DFT results

- AlGa5As6 (Cm), (010)-oriented surface, 18.3 Å thin film: HSE06@PBE ionization potential 5.3 eV
- Ga2AlAsSb2 (Imm2), (100) surface, 8.5 Å film: PBEsol ionization potential 4.7 eV
- Bi2Te3 (dibismuth tritelluride) (R-3m), 2D sheet, 3-layer slab: r²SCAN+D4 ionization potential 5.0 eV; vs measured: Bi2Te3 (R-3m): ionisation energy = 5.3 eV (photoemission threshold)
- ordered GeSe0.5Te0.5 (P21/m), 2D sheet, 2-layer slab: PBEsol ionization potential 4.4 eV
- GeBi2Te4, neutral Te vacancy (V_Te) (next to 3 Bi and 3 Ge) in a sheet, biaxial strain ε_∥ = +3%, cell size 28 atoms: HSE06@PBE (remark: doubtful: the step to a band edge, which was taken from another method's bands, may not hold here) ionization potential 4.8 eV
- HfSnO4 (I41/amd), (101)-oriented surface, 9.7 Å thin film: vdW-DF-cx ionization potential 6.5 eV
- CdHgZnTe3, (010) thin film, ~9 Å thick ({100} of the parent tetragonal lattice): RPBE ionization potential 5.1 eV
- PbGeAs2 (Cm), 2D sheet, 2-layer slab: PBE+D3(BJ) ionization potential 4.7 eV
- AlN (aluminium nitride), (001) thin film, ≈10-Å-thick layer: r²SCAN+rVV10 ionization potential 5.0 eV
- InI (indium monoiodide), (001) thin film, ≈12-Å-thick layer: PBE ionization potential 5.1 eV
- Pb2SO, 2D sheet: SCAN ionization potential 4.4 eV
- Al4N3P (P3m1), (11-20)-oriented surface, 8.2 Å thin film: PBEsol ionization potential 4.5 eV